Computed values

Task: estimate the r2SCAN+rVV10 result for the reaction HfCl4 → HfCl3* + Cl* at a full inhibitor layer of (dimethylamino)trimethylsilane (bound by SiMe3(NMe2) → SiC4H12N* + CH3*; 0.9 per nm²) on bare noncrystalline Al2O3 (1.11 nm² cell) (remark: not checked against measurements; in the adsorbed product the ligand only bridges to the surface; one patch of a glass that a learned potential made).
Answer: ΔE_rxn (separated reactants → adsorbed products) -1.71 eV

Task: estimate the RPBE//rev-vdW-DF2 result for the elementary step N2H4* + Br* → NH2NH* + HBr* on Mo(321) (remark: not checked against measurements).
Answer: reaction energy with each species adsorbed separately 1.74 eV

Task: estimate the RPBE//rev-vdW-DF2 result for the reaction Ru(CH2CHCH2)(cod)* → Ru(cod)* + CH2CHCH2* on Ru(0001) (cod: 1,5-cyclooctadiene) (remark: this method puts whole depositions too far uphill).
Answer: reaction energy with each species adsorbed separately -0.41 eV

Task: estimate the rev-vdW-DF2//r2SCAN+rVV10 result for the reaction GaCl3(g) → GaCl2* + Cl* (dissociative adsorption) at two neighbouring atoms of a step's edge (bare Si and bare Si) on otherwise H-passivated Si(001)-2×1 surface with non-rebonded SB steps (4.73 nm² cell) (remark: not checked against measurements).
Answer: reaction energy from separated reactants to product -2.91 eV

Task: estimate the rev-vdW-DF2//r2SCAN+rVV10 result for the reaction O-[C5H13O2Si]* + Hf(NMe2)4 → O-Hf(NMe2)3* + [C5H13O2Si]NMe2* (Hf(NMe2)4 = tetrakis(dimethylamido)hafnium) at a full inhibitor layer of trimethoxy(propyl)silane (bound by Si(nPr)(OMe)3 + H* → SiC5H13O2* + CH4O; 2.5 per nm²), less one molecule per cell, on OH-terminated amorphous HfO2 (6.7 OH nm⁻²) (1.19 nm² cell) (remark: not checked against measurements; one patch of a glass that a learned potential made; other bonds change too).
Answer: ΔE_rxn (separated reactants → adsorbed products) -0.04 eV

Task: estimate the RPBE//rev-vdW-DF2 result for the elementary step CH2CH* + O* → C2H2* + OH* on Ir(211) (remark: not checked against measurements).
Answer: reaction energy with each species adsorbed separately 0.20 eV

Q: What does rev-vdW-DF2 on r2SCAN+rVV10 geometries give for the reaction B-O + HF → B-F + H-O of one molecule with one B-O bond in borophosphosilicate glass (Si28B6P4O75, B:P:Si = 3:2:14) (at one 1.36 Å bond picked as typical, with the attacked B bonded to 3 O, and the leaving O to 1 B and 1 Si at an angle of 124° to the bond) (remark: the same calculation in r2SCAN+rVV10 missed its lab check on reaction energies; the glass is a bond-switching model; the attacked bond doesn't fully break)?
A: The reaction energy ΔE referenced to the isolated molecule and the bare glass, negative if favorable is -0.14 eV.

Q: What does optB88-vdW//r2SCAN+rVV10 give for the reaction HfI4 → HfI3* + I* at a full inhibitor layer of acetylacetone (enol) (bound by Hacac → C5H7O2* + ½ H2; 2.7 per nm²) on W (110), bare (1.48 nm² cell) (remark: not checked against measurements)?
A: The ΔE_rxn (separated reactants → adsorbed products) is 0.56 eV.

Q: What does rev-vdW-DF2//r2SCAN+rVV10 give for the reaction Ru(PhEt)(Et-chd·H)* + H2 → RuH(PhEt)(Et-chd·H)* + H* (with that H on an atom that held the fragment) on methylated amorphous SiO2 (a model of SiOCH), with 2.8 Si-CH3 and 1.4 OH per nm², carrying the product of O-H* + Ru(PhEt)(Et-chd) → O-Ru(PhEt)(Et-chd·H)* (1.45 nm² cell) (remark: not checked against measurements; a product has no bond to the surface, and might desorb; one patch of a glass that a learned potential made; other bonds change too; the slab may have a lower form)?
A: The ΔE_rxn (separated reactants → adsorbed products) is -0.62 eV.

Task: estimate the RPBE//rev-vdW-DF2 result for the reaction Al(CH3CH(CH2)CH3)(acac)* → Al(acac)* + CH3CH(CH2)CH3* on Al-terminated θ-CuAl2(001) (acac: acetylacetonate) (remark: this method puts whole depositions too far uphill; the surface itself rearranges).
Answer: reaction energy with each species adsorbed separately 0.91 eV

Task: estimate the rev-vdW-DF2 result for cyclo[CH2CHCHCH2CHCHCHCH]* → cyclo[CH2CHCHCHCHCHCHCH]* + H* on Cu(111) (remark: not checked against measurements).
Answer: reaction energy with each species adsorbed separately -0.16 eV

Task: estimate the optB88-vdW//rev-vdW-DF2 result for the reaction Sc(Me-amd)Cp2* + H* → Sc(Me-amd)(Cp)* + CpH* on Al/Sc-terminated Al3Sc(111) (Me-amd: N,N'-dimethylacetamidinate) (remark: this method puts whole depositions too far uphill).
Answer: reaction energy with each species adsorbed separately -0.22 eV